Calculated properties

Sr3TeO6 in P21/c by r2SCAN => modulus of elasticity in shear 54 GPa, elastic modulus 140 GPa
copper germanide Cu13Ge2 in C2/m by r2SCAN => modulus of elasticity in shear 46 GPa, elastic modulus 125 GPa
Sc2OsAl in P4/mmm by r2SCAN+rVV10 => modulus of elasticity in shear 74 GPa, elastic modulus 184 GPa
Ag2HgSiSe4 in I-42m by PBEsol => modulus of elasticity in shear 15 GPa, elastic modulus 41 GPa